DFT results

* the gas-phase reaction WOCl4(C2H4) → WOCl4 + C2H4: PBE0-D3(BJ) (remark: this method missed its lab check; a ligand is only loosely held) BDE at 298 K 25.3 kJ/mol, reaction entropy at a temperature of 298 K and a pressure of 1 bar 137 J/(mol K)
* gas-phase reaction BH2Me → BH2 + Me: ωB97M-V//PBE0-D3(BJ) (remark: not checked against measurements) BDE at 298 K 450.5 kJ/mol, Gibbs free energy of reaction at 298 K and 1 bar 408 kJ/mol, Gibbs free energy of reaction at 500 K and 1 bar 379 kJ/mol, Gibbs free energy of reaction at 700 K and 1 bar 349 kJ/mol
* gas-phase reaction Sr(tfac)2 → Sr(tfac) + tfac, tfac: trifluoroacetylacetonato: ωB97M(2)//PBE0-D3(BJ) (remark: not checked against measurements) BDE at 298 K 504.4 kJ/mol
* gas-phase reaction AlH2(NiPr2) → AlH2 + NiPr2: r2SCAN-D4//PBE0-D3(BJ) (remark: not checked against measurements) BDE at 298 K 360.4 kJ/mol